DFT results

With r²SCAN+rVV10, we obtain for initially bare Cu(111), after adsorbing 13.7 O per nm² (0.66 nm² cell) (remark: a rebuilt layer, which a real surface needn't reach; from a provisional projection) an average O-Cu ICOHP for added O bonded to 4 Cu (at least one of them more than 0.6 Å above the O) of -2.28 eV and an ICOBI_avg(O–Cu) for introduced O bound to 4 Cu (the highest of them more than 0.6 Å above that O) of 0.27.